First-principles data

With HSE, we obtain for lead titanium oxide (Pb3Ti2O7) (I4/mmm) (remark: or more) an effective mass m* of electrons along the axis of largest mass from the HSE06 hybrid functional of 50 mₑ.